Relaxed structures from a DFT study of Ta on Si's site at the C core of the basal 30° Shockley partial in SiC (P63mc)

They can include metastable forms and reference structures, such as a clean host or a free molecule. Learned potentials proposed many of the starting structures, and made any amorphous part.

The defect in the dipole's cell (C448Si447Ta, charge -1), relaxed in r2SCAN:
896
Lattice="19.1785 -20.1684 -0.681 18.2296 20.1684 0.7312 0 0 12.3107" pbc="T T T"
Si 20.821 -2.2 0.13
C 15.395 -0.335 0.071
Ta 11.79 0.31 0.119
C 17.265 -17.957 0.193
Si 20.832 -17.333 0.197
C 20.9 -5.354 0.241
Si 19.108 -4.731 0.227
C 19.057 -2.836 0.155
C 24.435 -2.8 0.183
Si 15.485 -2.227 0.186
Si 26.21 -2.137 0.196
C 15.549 -15.436 0.286
C 20.883 -15.441 0.25
Si 19.11 -14.81 0.26
C 19.139 -12.914 0.291
C 24.494 -12.919 0.315
Si 15.584 -12.29 0.324
Si 20.923 -12.29 0.292
C 15.593 -10.407 0.323
C 20.932 -10.398 0.302
Si 17.369 -9.774 0.302
Si 22.713 -9.762 0.323
C 17.364 -7.882 0.283
C 22.708 -7.86 0.317
Si 15.583 -7.264 0.298
Si 20.92 -7.245 0.283
C 15.565 -5.381 0.27
Si 13.781 -4.761 0.31
Si 24.475 -4.696 0.277
C 13.737 -2.872 0.27
C 13.804 -12.906 0.364
Si 26.284 -12.302 0.36
C 10.257 -10.393 0.428
C 26.285 -10.397 0.385
Si 12.036 -9.775 0.376
Si 28.069 -9.765 0.45
C 12.034 -7.895 0.357
Si 10.255 -7.278 0.416
Si 26.285 -7.21 0.391
C 10.253 -5.408 0.427
C 26.282 -5.298 0.358
C 28.067 -7.853 0.476
Si 8.477 -4.786 0.51
Si 29.896 -4.698 0.543
Si 10.237 -2.334 0.46
C 31.673 -5.349 0.596
C 8.472 -2.921 0.57
C 29.94 -2.801 0.603
C 10.171 -0.537 0.587
C 3.222 -2.842 0.669
Si 5.007 -2.216 0.655
Si 31.753 -2.192 0.69
C 5.081 -0.322 0.748
Si 8.592 0.264 0.748
C 31.878 -0.297 0.837
Si 3.33 0.313 0.776
Si 35.418 0.321 0.84
Si 30.141 0.344 0.91
C 3.42 2.205 0.875
Si 7.025 2.805 0.946
C 8.806 2.149 1.004
C 30.2 2.242 1.025
Si 33.737 2.844 0.962
C 7.073 4.703 0.998
Si 5.292 5.346 0.967
Si 28.479 2.972 1.142
Si 10.684 5.306 1.117
Si 32.015 5.373 1.07
C 10.686 7.22 1.122
C 28.489 4.827 1.163
Si 26.709 5.421 1.24
C 26.708 7.297 1.232
Si 12.47 7.857 1.202
Si 28.487 7.905 1.173
C 12.464 9.758 1.214
Si 24.927 10.402 1.229
C 24.93 12.282 1.225
Si 12.473 12.924 1.247
C 25 2.252 1.314
C 12.497 4.71 1.254
C 23.183 4.753 1.32
Si 16.076 5.348 1.32
Si 21.404 5.373 1.339
C 16.052 7.246 1.279
C 21.384 7.265 1.307
Si 17.828 7.876 1.301
Si 23.154 7.898 1.284
C 17.818 9.766 1.291
C 23.15 9.777 1.267
Si 14.248 10.391 1.26
Si 19.597 10.4 1.292
C 14.253 12.292 1.281
C 19.604 12.293 1.301
Si 17.829 12.916 1.309
Si 23.161 12.913 1.272
C 17.852 14.805 1.341
C 23.177 14.795 1.304
Si 16.082 15.439 1.34
Si 21.414 15.435 1.34
Si 25.076 0.353 1.435
C 14.336 2.181 1.411
C 19.709 2.215 1.423
Si 12.523 2.824 1.354
Si 17.918 2.834 1.42
Si 23.225 2.865 1.369
C 17.866 4.725 1.353
C 16.13 17.334 1.402
Si 17.922 17.964 1.42
C 23.347 -0.297 1.524
Si 19.811 0.319 1.529
C 17.997 19.859 1.499
C 18.066 -0.324 1.567
Si 14.496 0.274 1.619
C 19.926 -17.959 1.722
Si 18.163 -17.329 1.74
C 16.399 -2.852 1.726
C 21.735 -2.823 1.692
Si 18.153 -2.213 1.681
Si 23.504 -2.182 1.687
C 18.211 -15.44 1.794
Si 16.444 -14.807 1.824
Si 21.786 -14.812 1.8
C 21.814 -12.913 1.83
Si 18.25 -12.291 1.835
C 18.26 -10.404 1.839
Si 20.039 -9.769 1.838
C 14.702 -7.893 1.847
C 20.033 -7.873 1.824
Si 18.249 -7.256 1.815
C 18.23 -5.368 1.778
C 23.584 -5.334 1.818
Si 16.443 -4.745 1.79
Si 21.785 -4.718 1.773
C 27.208 -2.72 1.815
Si 12.855 -2.288 1.846
C 12.795 -0.433 1.816
C 16.469 -12.915 1.854
Si 12.923 -12.277 1.914
Si 23.602 -12.291 1.852
C 12.928 -10.402 1.906
C 23.608 -10.394 1.869
Si 14.705 -9.778 1.867
Si 25.392 -9.758 1.914
C 25.388 -7.845 1.92
Si 12.921 -7.279 1.885
Si 23.598 -7.23 1.86
C 12.912 -5.406 1.872
Si 27.192 -4.654 1.903
Si 9.365 -9.774 1.975
C 9.363 -7.901 1.963
Si 7.59 -7.277 2.027
Si 28.966 -7.222 2.033
Si 11.131 -4.794 1.966
C 11.107 -2.919 2.001
C 7.595 -5.407 2.056
C 28.976 -5.316 2.051
Si 5.837 -4.748 2.114
Si 7.644 -2.249 2.144
Si 29.052 -2.159 2.144
Si 32.582 -4.722 2.16
C 5.862 -2.859 2.179
C 32.631 -2.825 2.228
Si 2.349 -2.207 2.22
Si 34.43 -2.201 2.267
C 7.714 -0.353 2.28
C 2.417 -0.312 2.296
Si 0.665 0.319 2.317
Si 5.973 0.295 2.316
Si 27.636 0.55 2.347
C 34.516 -0.306 2.366
Si 32.76 0.329 2.403
Si 4.33 2.827 2.436
C 29.274 -0.293 2.455
C 6.1 2.188 2.455
C 32.842 2.219 2.496
C 4.383 4.721 2.491
Si 9.762 2.725 2.617
Si 31.09 2.861 2.566
C 9.787 4.65 2.625
C 31.123 4.749 2.614
Si 7.993 5.312 2.56
C 8.004 7.227 2.584
C 27.62 2.369 2.705
Si 29.368 5.418 2.694
C 29.375 7.293 2.704
Si 9.79 7.852 2.652
C 9.786 9.759 2.678
Si 11.568 10.395 2.743
Si 25.852 2.918 2.824
C 25.827 4.791 2.797
Si 13.396 5.337 2.796
Si 24.054 5.398 2.843
C 13.376 7.238 2.757
C 18.722 7.255 2.846
C 24.043 7.282 2.82
Si 15.155 7.868 2.806
Si 20.494 7.885 2.844
Si 25.817 7.905 2.777
C 15.144 9.761 2.804
C 20.486 9.771 2.829
C 25.815 9.777 2.76
Si 16.926 10.395 2.828
Si 22.263 10.405 2.81
C 11.569 12.303 2.771
C 16.932 12.292 2.843
C 22.268 12.292 2.813
Si 15.153 12.916 2.83
Si 20.497 12.917 2.841
C 11.599 2.115 2.866
C 22.36 2.23 2.927
Si 15.24 2.819 2.942
Si 20.579 2.847 2.948
C 15.191 4.712 2.859
C 20.529 4.736 2.889
Si 18.746 5.36 2.884
C 15.178 14.808 2.863
C 20.517 14.803 2.873
Si 18.751 15.437 2.89
C 18.794 17.331 2.948
C 26.056 -0.247 2.989
Si 22.451 0.335 3.043
C 17.044 2.204 2.969
C 15.45 -0.344 3.144
C 20.708 -0.312 3.087
Si 17.175 0.306 3.092
C 19.059 -2.837 3.234
Si 20.82 -2.2 3.209
C 17.265 -17.957 3.27
Si 20.828 -17.331 3.275
C 20.881 -15.44 3.329
Si 19.109 -14.809 3.339
C 15.578 -5.392 3.347
C 20.901 -5.355 3.319
Si 19.109 -4.732 3.306
C 24.451 -2.787 3.26
Si 15.51 -2.235 3.263
Si 26.238 -2.117 3.279
Si 11.795 0.21 3.293
C 15.55 -15.436 3.363
C 13.805 -12.907 3.442
C 19.138 -12.914 3.369
C 24.496 -12.921 3.392
Si 15.584 -12.292 3.401
Si 20.923 -12.29 3.37
C 15.594 -10.41 3.4
C 20.931 -10.398 3.38
Si 17.371 -9.777 3.379
Si 22.713 -9.763 3.402
C 12.035 -7.904 3.435
C 17.369 -7.886 3.361
C 22.707 -7.862 3.395
Si 15.589 -7.271 3.376
Si 20.92 -7.245 3.361
C 26.284 -5.298 3.434
Si 13.797 -4.783 3.394
Si 24.481 -4.689 3.354
C 13.776 -2.906 3.355
C 10.256 -10.394 3.506
C 26.287 -10.401 3.462
Si 12.037 -9.78 3.453
Si 28.07 -9.766 3.527
Si 10.252 -7.298 3.493
Si 26.286 -7.21 3.468
C 10.247 -5.438 3.504
C 28.067 -7.853 3.553
Si 8.479 -4.792 3.592
Si 29.894 -4.699 3.626
Si 10.239 -2.335 3.605
C 31.672 -5.349 3.675
C 8.475 -2.919 3.658
C 3.212 -2.844 3.746
C 29.936 -2.803 3.693
Si 4.991 -2.218 3.734
Si 31.748 -2.187 3.775
C 5.046 -0.324 3.822
C 31.858 -0.294 3.934
Si 3.308 0.314 3.85
Si 8.578 0.253 3.873
Si 35.419 0.321 3.916
Si 30.101 0.352 4.005
C 3.414 2.206 3.954
Si 7.027 2.8 4.029
Si 33.736 2.845 4.039
Si 5.295 5.344 4.045
C 8.805 2.136 4.091
C 30.203 2.24 4.109
C 7.077 4.697 4.077
Si 32.016 5.373 4.147
Si 7.109 7.861 4.119
C 10.216 -0.519 4.16
Si 28.474 2.928 4.229
C 28.485 4.802 4.245
Si 10.696 5.294 4.194
C 10.69 7.213 4.198
C 12.502 4.682 4.316
Si 26.711 5.415 4.318
C 26.708 7.293 4.31
Si 12.471 7.856 4.279
Si 28.486 7.905 4.251
C 12.464 9.757 4.291
C 23.149 9.776 4.344
Si 14.248 10.391 4.337
Si 24.927 10.4 4.307
C 24.928 12.279 4.305
Si 12.472 12.924 4.325
Si 23.16 12.911 4.35
C 24.999 2.262 4.388
Si 12.537 2.78 4.408
Si 23.225 2.866 4.444
C 17.867 4.725 4.431
C 23.182 4.754 4.397
Si 16.078 5.347 4.398
Si 21.404 5.373 4.417
C 16.053 7.246 4.356
C 21.383 7.265 4.385
Si 17.828 7.876 4.379
Si 23.153 7.898 4.361
C 17.818 9.766 4.369
Si 19.597 10.4 4.37
C 14.253 12.292 4.359
C 19.604 12.293 4.379
Si 17.829 12.916 4.387
C 17.852 14.805 4.419
C 23.172 14.792 4.381
Si 16.082 15.438 4.417
Si 21.41 15.433 4.418
Si 25.115 0.37 4.496
C 14.363 2.184 4.483
C 19.711 2.215 4.502
Si 17.921 2.835 4.499
C 16.13 17.333 4.478
Si 17.92 17.964 4.497
C 23.367 -0.288 4.585
Si 19.813 0.319 4.612
C 17.996 19.859 4.575
C 18.071 -0.323 4.652
Si 14.549 0.285 4.655
C 19.923 -17.958 4.8
Si 18.161 -17.329 4.818
C 16.407 -2.853 4.809
C 21.739 -2.821 4.767
Si 18.158 -2.212 4.762
Si 23.509 -2.174 4.76
C 12.86 -0.378 4.752
C 18.21 -15.44 4.872
Si 16.443 -14.807 4.903
Si 21.786 -14.811 4.878
C 16.468 -12.915 4.933
C 21.814 -12.913 4.907
Si 18.25 -12.292 4.913
Si 23.604 -12.294 4.93
C 18.26 -10.405 4.918
C 23.609 -10.395 4.947
Si 14.708 -9.783 4.945
Si 20.039 -9.769 4.916
C 14.71 -7.903 4.925
C 20.034 -7.874 4.902
Si 18.251 -7.257 4.894
Si 23.599 -7.23 4.936
C 12.933 -5.437 4.948
C 18.233 -5.37 4.857
C 23.586 -5.334 4.893
Si 16.448 -4.746 4.87
Si 21.787 -4.717 4.85
C 27.199 -2.73 4.896
Si 12.884 -2.277 4.885
Si 12.923 -12.278 4.991
C 12.929 -10.404 4.985
Si 25.393 -9.759 4.991
C 9.362 -7.903 5.045
C 25.389 -7.846 4.997
Si 12.931 -7.298 4.964
Si 11.158 -4.847 5.024
Si 27.19 -4.657 4.981
C 11.175 -3.02 5.029
Si 9.364 -9.776 5.056
Si 7.589 -7.277 5.107
Si 28.965 -7.224 5.111
C 7.591 -5.406 5.134
C 28.974 -5.32 5.129
Si 5.831 -4.753 5.191
Si 32.583 -4.723 5.237
Si 7.609 -2.247 5.218
Si 29.023 -2.147 5.223
C 5.842 -2.867 5.253
C 32.636 -2.828 5.304
Si 2.346 -2.207 5.299
Si 34.433 -2.201 5.344
C 7.614 -0.357 5.335
C 2.41 -0.312 5.377
C 34.524 -0.306 5.442
Si 0.66 0.319 5.397
Si 5.924 0.299 5.388
C 29.161 -0.263 5.516
Si 32.772 0.33 5.472
C 6.093 2.188 5.532
Si 4.327 2.83 5.515
C 32.846 2.22 5.574
Si 31.095 2.863 5.64
C 4.383 4.722 5.568
Si 8.001 5.307 5.637
Si 9.795 2.727 5.689
C 9.795 4.65 5.7
C 31.124 4.75 5.692
C 8.007 7.223 5.662
Si 9.792 7.849 5.728
C 27.591 2.372 5.778
Si 29.37 5.42 5.764
C 13.374 7.232 5.83
C 29.376 7.294 5.778
C 9.786 9.758 5.755
C 25.814 9.775 5.838
Si 11.568 10.395 5.82
C 11.569 12.303 5.848
C 10.252 -0.526 5.915
C 11.643 2.149 5.938
Si 25.837 2.929 5.899
C 15.193 4.713 5.937
C 25.821 4.797 5.877
Si 13.393 5.326 5.867
Si 24.05 5.401 5.921
C 18.722 7.255 5.924
C 24.04 7.283 5.898
Si 15.153 7.865 5.883
Si 20.494 7.885 5.922
Si 25.816 7.903 5.855
C 15.144 9.76 5.882
C 20.486 9.771 5.907
Si 16.926 10.394 5.905
Si 22.263 10.404 5.888
C 16.932 12.291 5.92
C 22.268 12.291 5.892
Si 15.154 12.916 5.908
Si 20.497 12.916 5.919
C 15.179 14.807 5.94
C 25.95 -0.284 6.046
C 17.046 2.205 6.048
C 22.364 2.23 6.005
Si 15.243 2.82 6.018
Si 20.581 2.847 6.027
C 20.53 4.736 5.968
Si 18.746 5.36 5.963
C 20.516 14.802 5.952
Si 18.749 15.437 5.968
C 18.791 17.33 6.027
Si 22.464 0.336 6.113
Si 27.591 0.554 6.141
C 15.433 -0.337 6.222
C 20.719 -0.312 6.165
Si 11.884 0.251 6.191
Si 17.167 0.308 6.175
C 17.264 -17.957 6.349
C 19.063 -2.836 6.314
C 24.435 -2.8 6.339
Si 15.508 -2.227 6.34
Si 20.824 -2.2 6.288
Si 20.828 -17.331 6.353
C 15.549 -15.436 6.442
C 20.881 -15.44 6.406
Si 19.109 -14.809 6.416
C 19.138 -12.914 6.447
Si 20.923 -12.29 6.447
C 17.367 -7.885 6.439
Si 20.921 -7.245 6.439
C 15.574 -5.386 6.425
C 20.902 -5.355 6.397
Si 19.111 -4.731 6.384
Si 24.475 -4.696 6.433
C 13.768 -2.88 6.423
Si 26.21 -2.136 6.351
C 13.804 -12.907 6.521
C 24.499 -12.925 6.47
Si 15.584 -12.291 6.481
C 15.594 -10.41 6.481
C 20.932 -10.398 6.458
C 26.287 -10.401 6.538
Si 12.036 -9.781 6.532
Si 17.37 -9.776 6.458
Si 22.714 -9.762 6.479
C 12.034 -7.905 6.513
C 22.708 -7.861 6.472
Si 15.587 -7.268 6.454
Si 26.285 -7.21 6.546
C 26.282 -5.298 6.513
Si 13.792 -4.769 6.465
Si 10.267 -2.327 6.511
C 10.256 -10.396 6.585
Si 28.07 -9.766 6.604
C 28.067 -7.853 6.631
Si 10.252 -7.293 6.574
C 10.251 -5.431 6.577
Si 8.485 -4.78 6.662
Si 29.896 -4.698 6.698
C 8.492 -2.904 6.709
C 31.673 -5.349 6.752
C 3.211 -2.845 6.825
C 29.94 -2.801 6.759
Si 4.99 -2.217 6.813
Si 31.753 -2.191 6.846
Si 8.677 0.223 6.811
C 5.035 -0.324 6.904
Si 3.304 0.314 6.933
C 31.878 -0.297 6.993
Si 35.416 0.321 6.996
C 3.412 2.206 7.032
Si 30.141 0.344 7.066
Si 7.049 2.78 7.099
Si 33.736 2.845 7.118
Si 5.301 5.337 7.121
C 8.846 2.111 7.152
C 30.201 2.242 7.181
C 7.087 4.685 7.152
Si 32.015 5.373 7.226
Si 7.11 7.86 7.195
Si 28.479 2.971 7.297
C 28.489 4.826 7.319
Si 10.697 5.298 7.272
C 10.69 7.217 7.276
Si 28.486 7.903 7.329
C 12.503 4.695 7.396
Si 26.709 5.42 7.396
C 16.053 7.247 7.434
C 26.707 7.296 7.388
Si 12.472 7.856 7.354
Si 23.153 7.898 7.44
C 12.464 9.758 7.367
C 17.818 9.766 7.447
C 23.149 9.776 7.423
Si 14.249 10.391 7.414
Si 19.597 10.4 7.448
Si 24.927 10.401 7.386
C 14.253 12.292 7.437
C 24.929 12.28 7.383
Si 12.473 12.924 7.402
Si 23.159 12.911 7.429
C 25 2.252 7.47
Si 12.536 2.796 7.483
Si 23.224 2.865 7.526
C 17.866 4.726 7.509
C 23.182 4.753 7.476
Si 16.076 5.348 7.476
Si 21.404 5.373 7.496
C 21.384 7.265 7.463
Si 17.828 7.876 7.456
C 19.603 12.293 7.457
Si 17.828 12.916 7.465
C 17.852 14.805 7.497
C 23.172 14.791 7.461
Si 16.081 15.439 7.495
Si 21.41 15.433 7.496
Si 25.076 0.353 7.592
C 14.356 2.191 7.559
C 19.71 2.215 7.58
Si 17.919 2.835 7.577
C 16.129 17.334 7.558
Si 17.92 17.964 7.577
C 18.07 -0.323 7.727
C 23.348 -0.297 7.681
Si 14.491 0.291 7.721
Si 19.813 0.319 7.688
C 17.994 19.859 7.657
C 21.736 -2.823 7.85
Si 18.156 -2.212 7.84
Si 23.504 -2.181 7.844
C 12.752 -0.356 7.777
C 19.925 -17.959 7.878
Si 18.163 -17.329 7.896
C 18.211 -15.44 7.95
C 18.231 -5.368 7.935
Si 16.445 -4.743 7.947
Si 21.785 -4.718 7.93
C 16.403 -2.851 7.886
Si 12.849 -2.245 7.944
Si 16.444 -14.807 7.98
Si 21.788 -14.813 7.953
C 16.469 -12.915 8.011
C 21.815 -12.914 7.984
Si 18.25 -12.291 7.991
Si 23.604 -12.294 8.006
C 18.26 -10.404 7.996
C 23.609 -10.395 8.023
Si 14.705 -9.777 8.023
Si 20.039 -9.769 7.994
C 14.702 -7.892 8.002
C 20.033 -7.873 7.98
Si 12.92 -7.278 8.038
Si 18.25 -7.255 7.972
Si 23.599 -7.23 8.016
C 12.912 -5.407 8.019
C 23.585 -5.334 7.974
C 27.208 -2.72 7.971
Si 12.923 -12.277 8.071
C 12.928 -10.402 8.064
Si 9.364 -9.773 8.134
Si 25.393 -9.758 8.067
C 9.363 -7.899 8.123
C 25.388 -7.845 8.074
Si 11.136 -4.78 8.088
Si 27.192 -4.654 8.058
C 11.118 -2.905 8.073
Si 7.591 -7.27 8.182
Si 28.966 -7.223 8.188
C 7.598 -5.398 8.207
C 28.976 -5.316 8.206
Si 5.839 -4.746 8.265
Si 32.582 -4.722 8.315
C 5.863 -2.859 8.323
Si 7.647 -2.236 8.284
Si 29.052 -2.159 8.299
C 32.631 -2.825 8.384
Si 2.348 -2.207 8.378
Si 34.43 -2.201 8.424
C 7.71 -0.352 8.357
Si 5.979 0.292 8.434
C 2.414 -0.312 8.459
C 34.516 -0.306 8.524
Si 0.663 0.319 8.478
Si 27.636 0.55 8.502
C 29.274 -0.293 8.61
Si 32.76 0.329 8.559
C 6.106 2.184 8.602
Si 4.336 2.824 8.587
C 4.386 4.719 8.643
C 32.842 2.218 8.652
Si 31.09 2.861 8.722
Si 8 5.309 8.714
C 8.005 7.226 8.739
Si 9.793 2.72 8.764
C 9.792 4.652 8.776
C 31.123 4.749 8.77
Si 9.79 7.853 8.804
C 9.786 9.76 8.832
C 27.62 2.369 8.86
Si 13.395 5.342 8.939
Si 29.369 5.418 8.85
C 13.376 7.242 8.907
C 29.375 7.293 8.86
Si 25.817 7.905 8.933
C 25.815 9.777 8.916
Si 11.569 10.395 8.898
C 11.569 12.303 8.926
C 11.636 2.168 9.012
Si 25.852 2.918 8.98
C 15.19 4.715 9.015
C 20.528 4.736 9.046
C 25.827 4.791 8.953
Si 18.744 5.36 9.041
Si 24.054 5.398 8.999
C 18.721 7.255 9.002
C 24.043 7.282 8.976
Si 15.154 7.869 8.961
Si 20.493 7.885 9
C 15.145 9.762 8.96
C 20.486 9.771 8.985
Si 16.926 10.396 8.983
Si 22.263 10.405 8.967
C 16.932 12.292 8.998
C 22.268 12.292 8.97
Si 15.153 12.916 8.986
Si 20.497 12.917 8.997
C 15.178 14.808 9.018
C 20.517 14.802 9.03
Si 18.75 15.437 9.046
C 26.057 -0.247 9.145
C 17.04 2.205 9.126
C 22.359 2.23 9.084
Si 15.236 2.821 9.095
Si 20.578 2.847 9.105
C 18.793 17.33 9.105
C 20.706 -0.312 9.246
Si 17.155 0.308 9.241
Si 22.45 0.335 9.2
C 15.415 -0.336 9.278
Si 11.797 0.262 9.273
C 17.265 -17.957 9.426
Si 20.833 -17.333 9.429
C 19.056 -2.836 9.393
C 24.451 -2.787 9.416
Si 15.491 -2.227 9.411
Si 20.818 -2.2 9.367
Si 26.238 -2.117 9.435
C 15.55 -15.436 9.519
C 20.883 -15.442 9.483
Si 19.111 -14.81 9.493
C 19.139 -12.914 9.524
C 24.495 -12.92 9.547
Si 20.923 -12.29 9.525
C 20.932 -10.398 9.536
Si 17.369 -9.774 9.535
C 17.365 -7.883 9.516
C 22.707 -7.862 9.55
Si 15.584 -7.265 9.531
Si 20.919 -7.245 9.517
C 15.568 -5.383 9.501
C 20.9 -5.354 9.476
Si 13.785 -4.765 9.535
Si 19.107 -4.731 9.462
Si 24.481 -4.689 9.51
C 13.749 -2.884 9.481
C 10.225 -0.468 9.52
C 13.805 -12.906 9.598
Si 15.584 -12.29 9.558
C 15.593 -10.407 9.557
C 26.286 -10.397 9.615
Si 12.036 -9.774 9.609
Si 22.713 -9.763 9.556
C 12.034 -7.895 9.59
Si 10.255 -7.276 9.646
Si 26.286 -7.21 9.623
C 10.254 -5.407 9.648
C 26.284 -5.298 9.589
Si 10.241 -2.253 9.639
C 10.257 -10.391 9.663
Si 28.069 -9.765 9.681
C 28.067 -7.852 9.708
Si 8.485 -4.769 9.74
C 31.672 -5.349 9.83
Si 29.894 -4.699 9.781
C 8.484 -2.9 9.795
C 29.936 -2.803 9.849
C 3.221 -2.842 9.9
Si 5.007 -2.217 9.885
Si 31.748 -2.187 9.93
Si 8.664 0.253 9.933
C 5.077 -0.323 9.97
Si 3.329 0.312 10.004
C 31.858 -0.293 10.089
Si 35.42 0.321 10.073
C 3.421 2.204 10.107
Si 30.101 0.352 10.161
C 8.817 2.149 10.232
Si 7.038 2.798 10.173
Si 33.737 2.845 10.195
C 7.076 4.7 10.229
Si 5.296 5.343 10.197
C 30.203 2.24 10.265
Si 10.689 5.309 10.346
Si 32.016 5.373 10.303
Si 7.106 7.866 10.271
Si 28.474 2.928 10.384
C 28.485 4.802 10.4
C 10.687 7.224 10.352
Si 12.471 7.857 10.433
Si 28.486 7.907 10.407
C 12.464 9.758 10.446
C 24.999 2.262 10.544
Si 12.525 2.833 10.535
C 12.503 4.72 10.467
Si 26.711 5.416 10.474
C 16.051 7.246 10.512
C 21.384 7.265 10.541
C 26.709 7.294 10.465
Si 17.827 7.876 10.534
Si 23.154 7.898 10.517
C 17.818 9.766 10.524
C 23.15 9.777 10.5
Si 14.249 10.392 10.492
Si 19.597 10.4 10.526
Si 24.927 10.403 10.462
C 14.253 12.293 10.514
C 19.603 12.293 10.535
C 24.93 12.283 10.459
Si 12.472 12.924 10.48
Si 17.829 12.916 10.543
Si 23.161 12.914 10.505
C 23.177 14.795 10.536
C 14.343 2.192 10.641
Si 23.225 2.866 10.6
C 17.864 4.725 10.587
C 23.182 4.754 10.553
Si 16.073 5.347 10.554
Si 21.404 5.374 10.572
C 17.852 14.805 10.575
Si 16.082 15.439 10.573
Si 21.414 15.435 10.573
C 16.131 17.334 10.635
C 23.367 -0.289 10.74
Si 25.115 0.37 10.652
C 19.706 2.215 10.659
Si 17.915 2.834 10.655
Si 17.922 17.964 10.654
C 17.997 19.859 10.734
C 12.815 -0.408 10.794
C 18.05 -0.322 10.806
Si 14.509 0.286 10.797
Si 19.801 0.318 10.766
C 21.739 -2.821 10.923
Si 18.145 -2.212 10.917
Si 23.508 -2.174 10.915
C 19.928 -17.96 10.955
Si 18.164 -17.33 10.973
C 18.212 -15.441 11.027
Si 21.787 -14.812 11.032
Si 18.247 -7.254 11.049
C 18.226 -5.366 11.012
C 23.585 -5.334 11.048
Si 16.438 -4.741 11.024
Si 21.787 -4.717 11.006
C 16.388 -2.847 10.963
Si 12.846 -2.271 11.019
Si 16.444 -14.807 11.058
C 16.469 -12.915 11.088
C 21.814 -12.913 11.062
Si 12.923 -12.275 11.147
Si 18.25 -12.291 11.068
Si 23.603 -12.291 11.084
C 12.928 -10.399 11.14
C 18.26 -10.404 11.073
C 23.609 -10.393 11.102
Si 14.704 -9.775 11.1
Si 20.038 -9.768 11.071
Si 25.393 -9.757 11.146
C 14.701 -7.891 11.08
C 20.031 -7.873 11.057
Si 12.921 -7.274 11.116
Si 23.599 -7.23 11.092
C 12.913 -5.402 11.098
Si 27.19 -4.657 11.136
C 27.199 -2.731 11.052
Si 9.366 -9.768 11.21
C 9.367 -7.89 11.198
C 25.389 -7.845 11.152
Si 11.134 -4.782 11.174
C 11.11 -2.92 11.182
Si 7.591 -7.271 11.258
Si 28.965 -7.224 11.266
C 7.597 -5.401 11.283
C 28.974 -5.32 11.284
Si 5.84 -4.745 11.344
Si 32.583 -4.723 11.392
C 5.864 -2.857 11.406
Si 7.645 -2.236 11.365
Si 29.023 -2.148 11.378
C 32.636 -2.828 11.459
Si 2.355 -2.207 11.454
Si 34.433 -2.201 11.5
C 2.428 -0.312 11.533
C 7.709 -0.345 11.469
Si 5.982 0.297 11.525
C 34.524 -0.307 11.598
Si 0.671 0.318 11.553
Si 32.772 0.33 11.627
C 29.161 -0.263 11.671
C 6.103 2.19 11.681
C 32.846 2.22 11.729
Si 4.334 2.827 11.666
C 4.384 4.721 11.722
Si 9.738 2.78 11.833
Si 31.095 2.863 11.796
C 31.125 4.75 11.847
Si 7.983 5.33 11.79
C 7.997 7.238 11.817
C 27.591 2.373 11.933
C 9.766 4.689 11.854
Si 29.37 5.421 11.919
C 29.376 7.295 11.934
Si 9.787 7.855 11.883
C 9.785 9.761 11.911
C 25.821 4.798 12.032
Si 13.391 5.336 12.022
C 13.373 7.238 11.99
Si 15.153 7.868 12.04
Si 25.818 7.906 12.01
C 15.144 9.761 12.037
C 25.817 9.779 11.993
Si 11.568 10.395 11.976
Si 22.263 10.405 12.044
C 11.569 12.303 12.004
C 22.269 12.293 12.047
C 11.577 2.323 12.07
Si 25.837 2.929 12.054
C 15.186 4.712 12.096
C 20.529 4.736 12.123
Si 18.745 5.36 12.118
Si 24.051 5.402 12.076
C 18.721 7.255 12.08
C 24.042 7.285 12.053
Si 20.494 7.885 12.077
C 20.486 9.771 12.063
Si 16.926 10.395 12.061
C 16.932 12.292 12.076
Si 15.154 12.916 12.063
Si 20.498 12.918 12.074
C 15.179 14.807 12.096
C 20.519 14.804 12.107
Si 18.752 15.438 12.123
C 25.95 -0.285 12.201
C 17.035 2.204 12.206
C 22.362 2.23 12.16
Si 15.23 2.817 12.174
Si 20.58 2.847 12.181
C 18.797 17.332 12.182
C 20.714 -0.312 12.317
Si 17.144 0.307 12.331
Si 22.461 0.335 12.267
Si 27.591 0.554 12.296
